Calculated properties

| crystal | space group | system | theory | result |
|---|---|---|---|---|
| CdHgS2 | Pmn21 | (100) surface, 4.2 Å film | DFT-PBEsol | mean nearest-neighbour (NN) spacing 2.442 Å; slab thickness between the outermost nuclei 2.485 Å; shortest interatomic distance d<sub>min</sub> 2.437 Å |
| ordered PbS<sub>0.5</sub>Se<sub>0.5</sub> | P3m1, #156 | (11-20) surface, film 10.1 angstroms in thickness | DFT-PBEsol | mean nearest-neighbour (NN) spacing 2.757 Å; slab thickness between the outermost nuclei 7.678 Å; shortest interatomic distance d<sub>min</sub> 2.651 Å |
| GaAl2N3 | P3m1 | (11-20) surface, 9.4 Å film | DFT-PBEsol | mean nearest-neighbour (NN) spacing 1.857 Å; slab thickness between the outermost nuclei 7.993 Å; shortest interatomic distance d<sub>min</sub> 1.784 Å |
| ordered Sc<sub>0.5</sub>In<sub>0.5</sub>N | P4/mmm, #123 | (110) surface, film 4.6 angstroms in thickness | DFT-PBE | mean nearest-neighbour (NN) spacing 2.200 Å; slab thickness between the outermost nuclei 2.402 Å; shortest interatomic distance d<sub>min</sub> 2.100 Å |
| δ′-NTi<sub>2</sub> | - | (110) surface, film 4.4 angstroms in thickness | DFT-PBE | mean nearest-neighbour (NN) spacing 1.972 Å; slab thickness between the outermost nuclei 2.869 Å; shortest interatomic distance d<sub>min</sub> 1.931 Å |
| BeO<sub>2</sub>Zn | P3m1, #156 | (11-20) surface, film 5.9 angstroms in thickness | DFT-PBE | mean nearest-neighbour (NN) spacing 1.650 Å; slab thickness between the outermost nuclei 4.873 Å; shortest interatomic distance d<sub>min</sub> 1.544 Å |
| As<sub>3</sub>Cd<sub>4</sub>Rb | R-3m, #166 | (11-20) surface, film 4.5 angstroms in thickness | DFT-PBEsol | mean nearest-neighbour (NN) spacing 2.706 Å; slab thickness between the outermost nuclei 3.058 Å; shortest interatomic distance d<sub>min</sub> 2.549 Å |
| clinoenstatite-type GeMgO<sub>3</sub> | - | (001) surface, film 10.3 angstroms in thickness | DFT-PBE | mean nearest-neighbour (NN) spacing 1.806 Å; slab thickness between the outermost nuclei 9.084 Å; shortest interatomic distance d<sub>min</sub> 1.704 Å |
| pyrite-type PtSb2 | Pa-3 | (001) surface, 9.7 Å film | DFT-PBEsol | mean nearest-neighbour (NN) spacing 2.615 Å; slab thickness between the outermost nuclei 7.893 Å; shortest interatomic distance d<sub>min</sub> 2.603 Å |
| Ta2O5 | Pmmn | (010) surface, 6.6 Å film | DFT-PBE | mean nearest-neighbour (NN) spacing 1.927 Å; slab thickness between the outermost nuclei 4.568 Å; shortest interatomic distance d<sub>min</sub> 1.888 Å |
| ordered W<sub>0.75</sub>Mo<sub>0.25</sub>Si<sub>2</sub> | Immm, #71 | (010) surface, film 3.9 angstroms in thickness | DFT-PBE | mean nearest-neighbour (NN) spacing 2.516 Å; slab thickness between the outermost nuclei 2.493 Å; shortest interatomic distance d<sub>min</sub> 2.462 Å |
| MgZn4S5 | R3m | (11-20) surface, 3.9 Å film | DFT-r2SCAN | mean nearest-neighbour (NN) spacing 2.256 Å; slab thickness between the outermost nuclei 2.298 Å; shortest interatomic distance d<sub>min</sub> 2.240 Å |
| ordered CdS<sub>0.5</sub>Se<sub>0.5</sub> | P4/nmm, #129 | (100) surface, film 8.0 angstroms in thickness | DFT-r2SCAN | mean nearest-neighbour (NN) spacing 2.575 Å; slab thickness between the outermost nuclei 9.568 Å; shortest interatomic distance d<sub>min</sub> 2.487 Å |
| GeSiZr | Fdd2, #43 | (010) surface, film 6.8 angstroms in thickness | DFT-PBE | mean nearest-neighbour (NN) spacing 2.637 Å; slab thickness between the outermost nuclei 4.595 Å; shortest interatomic distance d<sub>min</sub> 2.551 Å |
| CoSi2 | P-3m1 | (11-20) surface, 4.2 Å film | DFT-PBE | mean nearest-neighbour (NN) spacing 2.276 Å; slab thickness between the outermost nuclei 2.631 Å; shortest interatomic distance d<sub>min</sub> 2.256 Å |
| alpha-quartz GeO<sub>2</sub> | - | (0001) surface, film 5.7 angstroms in thickness | DFT-PBEsol | mean nearest-neighbour (NN) spacing 1.700 Å; slab thickness between the outermost nuclei 4.831 Å; shortest interatomic distance d<sub>min</sub> 1.631 Å |
| NaCl-type BrNa | - | (110) surface, film 8.4 angstroms in thickness | DFT-PBEsol | mean nearest-neighbour (NN) spacing 2.862 Å; slab thickness between the outermost nuclei 6.410 Å; shortest interatomic distance d<sub>min</sub> 2.840 Å |
| CaF2 | Pnma | (010) surface, 7.1 Å film | DFT-PBEsol | mean nearest-neighbour (NN) spacing 2.234 Å; slab thickness between the outermost nuclei 6.049 Å; shortest interatomic distance d<sub>min</sub> 2.216 Å |
| CuAlPBr | R3m | sheet, 2 layers | rev-vdW-DF2 | mean nearest-neighbour (NN) spacing 2.368 Å; thickness d from the bottommost to the topmost atom 10.65 Å; average interlayer spacing 6.780 Å |
| PdSi<sub>2</sub>Ti | P2<sub>1</sub>/m, #11 | (010) surface, film 3.5 angstroms in thickness | DFT-PBE | mean nearest-neighbour (NN) spacing 2.457 Å; slab thickness between the outermost nuclei 2.178 Å; shortest interatomic distance d<sub>min</sub> 2.321 Å |
| L10 PtFe | P4/mmm | (110) surface, 5.7 Å film | DFT-PBEsol | mean nearest-neighbour (NN) spacing 2.627 Å; slab thickness between the outermost nuclei 3.752 Å; shortest interatomic distance d<sub>min</sub> 2.615 Å |
| HfO<sub>8</sub>Si<sub>2</sub>Th | I-4m2, #119 | (100) surface, film 6.9 angstroms in thickness | DFT-r2SCAN | mean nearest-neighbour (NN) spacing 1.726 Å; slab thickness between the outermost nuclei 5.922 Å; shortest interatomic distance d<sub>min</sub> 1.592 Å |
| TiMo2 | Fmmm | (010) surface, 6.9 Å film | DFT-PBE | mean nearest-neighbour (NN) spacing 2.690 Å; slab thickness between the outermost nuclei 4.585 Å; shortest interatomic distance d<sub>min</sub> 2.651 Å |
| CuNi | C2/m, #12 | (100) surface, film 12.1 angstroms in thickness | DFT-PBEsol | mean nearest-neighbour (NN) spacing 2.433 Å; slab thickness between the outermost nuclei 10.19 Å; shortest interatomic distance d<sub>min</sub> 2.396 Å |